Pd7SbP2 in I4/mmm by r2SCAN => average Bader charge of Pd -0.08 e, average Bader charge of Sb 0.51 e, average Bader charge of P 0.01 e
Pt5 Sn2 Y1 in Immm by r2SCAN => average Bader charge of Y 1.84 e, average Bader charge of Pt -0.78 e, average Bader charge of Sn 1.03 e
Cu10Te4S13 in Cm by r2SCAN => average Bader charge of Cu 0.53 e, average Bader charge of Te 1.01 e, average Bader charge of S -0.72 e
C6H8AgN3O2 in P21 by r2SCAN+rVV10 => average Bader charge of Ag 0.54 e, average Bader charge of C 0.66 e, average Bader charge of O -1.29 e, average Bader charge of N -1.26 e, average Bader charge of H 0.23 e
Ga11 In3 in Immm by r2SCAN => average Bader charge of In 0.31 e, average Bader charge of Ga -0.08 e
Cu2 Ir1 Mg3 Y3 in P-62m by r2SCAN => average Bader charge of Y 1.53 e, average Bader charge of Mg 1.36 e, average Bader charge of Ir -3.96 e, average Bader charge of Cu -2.36 e
O4 Sn1 W1 in P2/c by r2SCAN => average Bader charge of Sn 1.55 e, average Bader charge of W 3.04 e, average Bader charge of O -1.15 e
Al1 Mn3 Y2 in R-3m by r2SCAN => average Bader charge of Y 1.42 e, average Bader charge of Mn -0.72 e, average Bader charge of Al -0.68 e